1. Y4O (C2/c): vdW-DF-cx density of states within about 0.4 eV of the Fermi level 1.261 states/eV per atom
2. ordered GaTe₀.₅Se₀.₅, 2D sheet, double layer, interlayer rotation 180°, Se at the Te top site: rev-vdW-DF2 (remark: doubtful) electron affinity 4.15 eV
3. VWBC (#25), periodic 2/2 multilayer: r2SCAN density 10.31 g/cm³, mean distance to the nearest neighbour 2.025 Å, lattice constant a 2.886 Å, lattice constant b 11.76 Å, lattice constant c 4.891 Å, mean distance from C to its 6 nearest neighbours 2.144 Å
4. Pd₂AgAl (#123): r2SCAN+D3(BJ)-ATM density of states within about 0.4 eV of the Fermi level 0.277 states/eV per atom
5. AuNiO2 (R-3m): r2SCAN volume 11.4 Å³/atom
6. Ag₂Au₂SnGeO₄ (#5), periodic 1/1 multilayer: DD-RSH-CAM theoretical band gap 1.87 eV
7. Rh2AlGa (R-3m), 2 + 2 superlattice: PET-MAD-S 1.6 (machine-learned potential) shear modulus (Hill average) 87.46 GPa, Young's modulus (Hill average) 226.1 GPa, Poisson's ratio (Hill average) 0.293, longitudinal speed of sound in a polycrystal 5.630 km/s, transverse speed of sound in a polycrystal 3.048 km/s, elastic Debye temperature 427.0 K
8. Nb₃Ti₂Mo₂ (#166): r2SCAN volume 16.9 Å³/atom
9. MgLa₂CoCd (#123): PBEsol+DMFT theoretical band gap 0.00 eV
10. Zr₄Mn₃Rh (#123): PBEsol reflectance at 589 nm 57.88 %, refractive index at 193 nm 0.940, extinction coefficient at 193 nm 2.722
11. TiAg (#51): PBEsol+SOC (remark: doubtful: the result may owe much to the strain of another method's geometry) net magnetic moment 0.54 μB/atom
12. C11b Cr₂Al (#139): rSCAN theoretical band gap 0.00 eV